Calculated properties

r2SCAN run on Sr2LaAl9 [R-3m] finished: wavelength (dip in reflectance) = 430 nm, reflectance (dip in reflectance) = 61 %
r2SCAN run on Sc4RhAl12 [Im-3m] finished: wavelength (dip in reflectance) = 650 nm, reflectance (dip in reflectance) = 56 %
r2SCAN run on RhIrZn2 [Fm-3m] finished: wavelength (dip in reflectance) = 600 nm, reflectance (dip in reflectance) = 43 %
r2SCAN run on Ca2Pd3AgSb4 [P-4m2] finished: wavelength (dip in reflectance) = 540 nm, reflectance (dip in reflectance) = 25 %